First-principles data

Na2BaVS4 (P-421c) / r2SCAN meta-GGA / computed direct band gap: 0.50 eV